When a complex of Ga substituting for Zr and Hf substituting for Zr (Ga_{Zr}–Hf_{Zr}) in monoclinic zirconium dioxide [P21/c] (charge 0, spin 1/2, about C1 symmetry, nucleus: Zr with 7 O at 2.03 to 2.28 Å, 2.28 Å from the atom with the most spin) is calculated with DD-PBE0 on HSE06 geometries (remark: a lower, rearranged state exists; the sign means little, as η is near 1), the quadrupole coupling eQVzz/h of ⁹¹Zr is -27.2 MHz.
When Ag substituting for Hf (Ag_{Hf}) in ordered Hf0.5Zr0.5O2 [Pc] (polar orthorhombic phase, Hf and Zr in alternate (001) planes, charge -2, spin 1/2, about C1 symmetry, nucleus: Zr with 7 O at 2.05 to 2.24 Å, 3.44 Å from the atom with the most spin) is calculated with PBEsol on HSE06 geometries (remark: not checked against measurements), the quadrupole coupling eQVzz/h of ⁹¹Zr is -18.9 MHz.